When I_{Se} in NbSSe in No. 187 (1 in 8) is calculated with PBE+D3(BJ), the unit-cell parameter a is 3.374 Å, the c is 12.37 Å, the mean distance between the dopant and its 3 nearest neighbours is 2.816 Å and the volumetric strain based on volume per atom is 2.152 %.

When Nb_{Ta} in Hf2TaWC3 in No. 160 (1 in 4) is calculated with PBE, the unit-cell parameter a is 3.186 Å, the c is 30.80 Å, the mean distance between the dopant and its 6 nearest neighbours is 2.249 Å and the volumetric strain based on volume per atom is 0.065 %.